DFT results

Calculations on the band of the Si-H stretch of SiH2 bonded to C and Si (2 modes per cell) at the reacting site after the step SiH3CH3(g) → SiH2CH3* + H* (at the two atoms of one dimer (bare Si and bare Si)) on clean Si(001)-2×1 (2.4 nm² cell) with r2SCAN+rVV10 (remark: not checked against measurements; this method's intensities are noisy on Si and Ge, and weak ones by twofold or more; the product may have lower forms) yield a surface-normal component of the infrared intensity per cell of 16 km/mol.

With PBEsol, we obtain for the band of the O-H stretch of hydrogen-bonded OH bonded to Si (the higher in wavenumber of 2 such; one mode per cell) at the reacting site after the step O-H* + SiPh(OMe)3 → O-SiPh(OMe)2* + MeOH on α-cristobalite SiO2(101) surface with 4.9 single silanol groups per nm² (in-plane cell area of 1.6 nm²) (remark: not checked against measurements; the product may have lower forms; rough, from few k-points) an infrared intensity per cell, sum of the two in-plane polarizations of 1200 km/mol.

With r2SCAN+rVV10, we obtain for the band of the bend of OH bonded to Hf (mixed with the torsion of OH bonded to Hf; the higher in wavenumber of 2 such; one mode per cell) at the reacting site after the step Mo(CO)6 → Mo(CO)5* + CO on hydroxylated monoclinic HfO2(-111), with 2.3 terminal OH and 2.3 bridging OH per nm² (1.3 nm² cell) (remark: not checked against measurements; the product may have lower forms) a surface-normal component of the infrared intensity per cell of 13 km/mol.

With PBEsol, we obtain for the band of the scissor of NH2 bonded to Ga (mixed with the antisymmetric deformation of NH3 bonded to Ga; the highest in wavenumber of 4 such; one mode per cell) on GaN(0001), with NH2 on three in four of the top Ga atoms and NH3 on the rest (1.0 nm² cell) (remark: not checked against measurements; the slab has an unscreened polarization field) a surface-normal component of the infrared intensity per cell of 16 km/mol.